Computed values

monoclinic InGaZnO4 (IGZO) in P2/m, N(O)-Zn(Ga) pair, with an ordered cation distribution, O site with local environment 1 Ga + 3 In, mean neighbour distance 2.15 Å, net spin moment 1 μB when the charge is +3 and 2 μB when it is +2, in a metastable geometry when it is +2 | HSE06 + one-dimensional multiphonon theory (remark: it has rearranged away from the named sites; an unsure charge correction; from an extrapolated curve; near or past the s-wave limit, so it only shows fast capture; such values missed their lab check badly, and real capture can be far faster) | electron capture cross-section σn at 450 K via direct multiphonon emission, defect charge q = +3 before capture 1.4e-13 cm²